First-principles data

| formula | system | method | result |
|---|---|---|---|
| [Cu(C2O4)2]³⁻(aq) | T-shaped, singlet, ligand bound by 3 carboxyl O; ligand, in any protonation state: oxalate | B3LYP-D4/C-PCM with 12 explicit outer waters | average Cu–O(carboxyl) bond length 2.044 angstrom; total number of HBs donated to the outer solvating waters 0.00; count of accepted hydrogen bonds from outer-sphere water 10 |
| aqueous [Cu(C2O4)(OH)]²⁻ | linear, singlet, ligand bound by 1 carboxyl O; ligand, in any protonation state: oxalate | B3LYP-D4/C-PCM with 12 explicit outer waters | average Cu–O(carboxyl) bond length 1.888 angstrom; average Cu–OH bond length 1.857 angstrom; total number of HBs donated to the outer solvating waters 0.00; count of accepted hydrogen bonds from outer-sphere water 9 |
| [Cu(C3H5O3)(H2O)4]+ in aqueous media | octahedral, doublet, ligand bound by 1 alcohol OH and 1 carboxyl O, protonated at coordinated alcohol O; ligand, in any protonation state: L-lactate | B3LYP-D4/C-PCM with 12 explicit outer waters | average Cu–O(carboxyl) bond length 1.936 angstrom; mean bond length from Cu to the ligand's alcohol OH 2.037 Å; mean bond length ⟨Cu–Ow⟩ 2.237 angstrom; total number of HBs donated to the outer solvating waters 8; count of accepted hydrogen bonds from outer-sphere water 4 |
| neutral complex [Cu(C2H4NO2)(OH)(H2O)2] in water | square pyramidal, doublet, ligand bound by 1 amine N and 1 carboxyl O; ligand, in any protonation state: glycinate | B3LYP-D4/C-PCM with 12 explicit outer waters | average Cu–O(carboxyl) bond length 2.005 angstrom; dav(Cu–N_amine) 2.019 angstrom; average Cu–OH bond length 1.943 angstrom; mean bond length ⟨Cu–Ow⟩ 2.194 angstrom; total number of HBs donated to the outer solvating waters 6; count of accepted hydrogen bonds from outer-sphere water 6 |
| aqueous [Cu(C2H4NO2)2(H2O)] | square pyramidal, doublet, ligand bound by 2 amine N and 2 carboxyl O; ligand, in any protonation state: glycinate | B3LYP-D4/C-PCM with 12 explicit outer waters | average Cu–O(carboxyl) bond length 2.003 angstrom; dav(Cu–N_amine) 2.014 angstrom; mean bond length ⟨Cu–Ow⟩ 2.464 angstrom; total number of HBs donated to the outer solvating waters 4; count of accepted hydrogen bonds from outer-sphere water 7 |